Calculated properties

* Ba2ZrTiO6 in Fm-3m: LDA Voigt–Reuss–Hill shear modulus 113.3 GPa, modulus of elasticity (Hill average) 282.4 GPa, mixing energy relative to BaZrO3 and BaTiO3 in the Pm-3m structure -3.819 meV per atom, ν_H 0.246, polycrystalline P-wave velocity 7.238 km s⁻¹, transverse acoustic velocity v_T in polycrystalline form 4.201 km s⁻¹
* chalcopyrite MgGeP2(110) surface, 6.2 Å thick film: PBE surface energy 0.71 J m-2